{"compound": "zinc arsenide ZnAs2", "space_group": "I4122, tetragonal", "method": "r²SCAN", "unit cell dimension a [Å]": 7.652, "c [Å]": 4.404}
{"compound": "gold indium antimonide Au3InSb2", "space_group": "Cmcm, orthorhombic", "method": "HSE06", "remark": "doubtful: it includes the strain energy of another functional's geometry", "heat of formation [eV atom⁻¹]": -0.1}
{"compound": "Zn13Fe2S6Se9", "space_group": "P1, triclinic", "system": "widely separated impurity pair", "method": "r²SCAN", "remark": "doubtful: the reference from which the result counts may be unsound", "defect pairing energy (negative when pairing is favourable) [eV]": -0.019}
{"compound": "intermetallic Rh5Al", "space_group": "Cmmm, orthorhombic", "system": "Pb_{Al}, 1/6 substitution", "method": "r²SCAN", "unit cell dimension a [Å]": 3.812, "length of lattice vector b [Å]": 11.50, "c [Å]": 3.815, "average of the 12 shortest interatomic distances from the doping site [Å]": 2.773, "atomic volume change ΔΩ/Ω_0 [%]": 1.745}
{"compound": "intermetallic CaAg2Zn2 (100)", "space_group": "I4/mmm, tetragonal", "system": "thickness t = 8.3 Å", "method": "HSE06", "calculated energy gap [eV]": 0.0}
{"compound": "intermetallic HfPd9Bi2", "space_group": "P4/mmm, tetragonal", "system": "neutral N_{i}, supercell size: 24 atoms", "method": "r2SCAN+rVV10", "electronic density of states near the Fermi level (within about 0.4 eV) [states/eV per atom]": 0.455}
{"compound": "Nb4B2SnSe", "space_group": "Amm2", "method": "SevenNet-l3i5 (machine-learned potential)", "mean atomic volume [A^3/atom]": 16}
{"compound": "Ba3MgTaNbO9", "space_group": "P3m1, trigonal", "system": "neutral Nb_{i}, supercell size: 30 atoms", "method": "HISS", "calculated max. energy gap near E_F [eV]": 2.556, "calculated energy gap between occupied and unoccupied states [eV]": 1.533, "net spin magnetisation per cell [μ_B]": 3, "largest single-site spin moment (m_max) [μ_B]": 1.449}